Task: estimate the r2SCAN with HSE06 band edges result for Se on Ga's site in Ga5P3Se3 [Pmm2] (site 2h at 0.5 0.16 0.5) (remark: further charges may be stable).
Answer: spectral width of the emission at room temperature (e⁻ capture, initial q = 0) 0.38 eV

Task: estimate the r²SCAN result for the (010) surface of WO3 [Pbcm] (ending in half a plane of O over half a plane of O and W).
Answer: occupied surface-state energy relative to the VBM 0.17 eV and isotropic part of the surface stress tensor (positive for tension) 1.3 N/m

Q: What does r2SCAN+rVV10 with HSE06 band edges give for a N vacancy defect in monoclinic C6H4N4O3Zn [#14] (site 4e at 0.36 0.02 0.89, in equilibrium with the phases into which the crystal would decompose) (remark: further charges may be stable)?
A: The formation energy (charge +1, Fermi level at VBM) is -2.91 eV, the formation energy (charge 0, Fermi level at VBM) is 0.27 eV and the formation energy (charge -1, Fermi level at VBM) is 4.44 eV.

Task: estimate the r2SCAN+rVV10 result for the monoclinic SnZnSbP(110) surface [#9] (top layer a half layer of Sb, then Zn).
Answer: mean surface energy γ 0.76 J m-2, empty surface state depth below E_C 0.44 eV and mean surface stress (f_xx + f_yy)/2 (tension positive) 1.8 N/m

Q: What does r2SCAN with HSE06 band edges give for an Al atom occupying a Si lattice site in monoclinic Ca4Si2O7F2 [#14] (site 4e at 0.23 0.19 0.63)?
A: The zero-phonon line for electron capture in charge state 0 is 5.11 eV, the relaxation energy for electron capture in charge state 0 is 1.46 eV, the mean energy of the phonons coupled to electron capture by a center of charge 0 is 61 meV, the lower limit of the Huang-Rhys parameter for electron capture at q = 0 is 24.1, the configuration-coordinate crossing-point barrier for electron capture by the 0 charge state is 2.28 eV and the photoluminescence peak energy for radiative recombination of a conduction-band electron with the defect in charge state 0 is 3.65 eV.

Task: estimate the r²SCAN result for the orthorhombic In2PbS4(100) surface [#62] (top layer Pb, then S).
Answer: isotropic part of the surface stress tensor (positive for tension) 0.5 N/m

Task: estimate the r2SCAN+U result for a configurationally random alloy of SrxCa1−xV3O7 (x = 0.5) [#62].
Answer: average nearest-neighbor distance d(Sr–O) 2.53 Å and average nearest-neighbor distance d(Ca–O) 2.44 Å

Task: estimate the r2SCAN+rVV10 with HSE06 band edges result for a Se vacancy defect in tetragonal InCuGeSe4 [#82] (in the growth that favours it most).
Answer: formation energy (charge +2, Fermi level at VBM) 1.44 eV, formation energy (charge +1, Fermi level at VBM) 2.14 eV, formation energy (charge 0, Fermi level at VBM) 1.66 eV, formation energy (charge -1, Fermi level at VBM) 3.06 eV and formation energy (charge -2, Fermi level at VBM) 4.58 eV

Q: What does r²SCAN give for the hexagonal GaZr3Hf3Sb2(10-10) surface [#189] (top layer Zr, then Sb)?
A: The Δz of surface Zr (positive away from the slab center) is -0.27 Å.

Q: What does r2SCAN+rVV10 give for the monoclinic antimony triselenide(10-1) surface [#11] (top layer Se, then SbSe2)?
A: The surface energy γ is 0.2 J m-2.

Q: What does r²SCAN give for the orthorhombic InTi3N(100) surface [#65] (top layer Ti, then N)?
A: The electron work function is 3.8 eV.

Q: What does r²SCAN give for the tetragonal Sn2Sr3O7(100) surface [#139] (top layer Sn2Sr3O7, then Sn2Sr3O7, from the bulk band edges)?
A: The valence band maximum below the vacuum level is 5.0 eV.

Task: estimate the r²SCAN result for the monoclinic Cu2GdO4(11-1) surface [#15] (top layer O, then GdO, from the bulk band edges).
Answer: electron affinity (EA) 4.4 eV

Q: What does HSE06 give for P on Ga's site in zinc-blende GaP [F-43m]?
A: The zero-phonon line for electron capture in charge state +2 is 1.21 eV, the relaxation energy for electron capture in charge state +2 is 0.30 eV, the mean energy of the phonons coupled to electron capture by a center of charge +2 is 33 meV, the lower limit of the Huang-Rhys parameter for electron capture at q = +2 is 8.9, the configuration-coordinate crossing-point barrier for electron capture by the +2 charge state is 0.71 eV and the photoluminescence peak energy for radiative recombination of a conduction-band electron with the defect in charge state +2 is 0.92 eV.

Q: What does r2SCAN with HSE06 band edges give for a La atom occupying a Sr lattice site in orthorhombic strontium stannate [#62] (in the growth that favours it most) (remark: further charges may be stable)?
A: The formation energy (E_F = E_g/2) is -1.35 eV.

Q: What does HSE06 give for interstitial H in Cd3ZnO4 [Pmn21]?
A: The (1+/0) defect level above the top of the valence band is 1.29 eV and the (1+/0) defect level below the bottom of the conduction band is 0.01 eV.

Task: estimate the r²SCAN result for the rhombohedral Al13Fe3(11-20) surface [#161] (top layer a half layer of Al, then 2 Al).
Answer: electron work function 4.2 eV

Q: What does r2SCAN with HSE06 band edges give for a Ba vacancy defect in orthorhombic NiBaO2 [#63] (in the growth that favours it most) (remark: further charges may be stable)?
A: The formation energy (charge -2, Fermi level at VBM) is 3.08 eV.

Task: estimate the r2SCAN with HSE06 band edges result for an O atom occupying a N lattice site in monoclinic ordered In0.125Ga0.875N [#8] (site 2a at 0.27 0 0.67, in equilibrium with the phases into which the crystal would decompose).
Answer: formation energy (charge +1, Fermi level at VBM) -1.14 eV and formation energy (charge 0, Fermi level at VBM) 1.53 eV

Q: What does r²SCAN give for the trigonal Cu2SrGeS4(01-12) surface [#154] (top layer S, then CuS, from the bulk band edges)?
A: The valence band maximum below the vacuum level is 5.2 eV.

Task: estimate the r²SCAN result for the trigonal Ir2BaO6(10-10) surface [#162] (top layer a half layer of BaO2, then Ir).
Answer: isotropic part of the surface stress tensor (positive for tension) 0.0 N/m

Task: estimate the r²SCAN result for SrMg2N2 [P-3m1].
Answer: formation energy relative to the convex hull 0.0 meV/atom, cohesive energy 3.83 eV per atom and mass per unit volume 3.80 g/cm3

Q: What does PBE0 give for interstitial O neighboring interstitial O in sapphire (aluminum oxide) (remark: O_i–O_i(-4) may not be converged)?
A: The binding energy E_b ((O_i–O_i)′′′′ formed from O_i′′ + O_i′′, positive means attraction) is 0.08 eV.

Task: estimate the r2SCAN+rVV10 with HSE06 band edges result for Na vacancy in C6H5K2NaO7 [P-1] (in equilibrium with the phases into which the crystal would decompose).
Answer: formation energy (charge -1, Fermi level at VBM) 4.31 eV